First-principles data

W3Si4 (space group I4/mmm); rev-vdW-DF2; density of states within about 0.4 eV of the Fermi level: 0.211 states/eV per atom